PBE+D3(BJ) gives a 2D form of MoSeTe (Cm) (1 ML) a formation energy of -0.36 eV per atom. PBE+D3(BJ) predicts that a sheet of Bi4SSe5 (C2/m) (2 layers) has a mean distance to the nearest neighbour of 2.886 Å, a height between the outermost atoms of 16.49 Å and a mean spacing of the layers of 9.486 Å. GGA-PBEsol predicts that an AlGa$_2$P$_3$(100) slab (I$\bar{4}$m2) (d$_{slab}$ = 5.8 Å) has a theoretical band gap of 0.34 eV. PBE+D3(BJ) predicts that a 2D form of MoPBr (R3m) (1 ML) has a mean distance to the nearest neighbour of 2.509 Å, a height between the outermost atoms of 3.442 Å and a lattice constant a of 3.215 Å.